First-principles data

formula	space group	method	remark	maximum zone-center phonon frequency (no LO-TO splitting) [cm⁻¹]
Ba2SCl2	No. 164	rVV10	without LO-TO splitting	190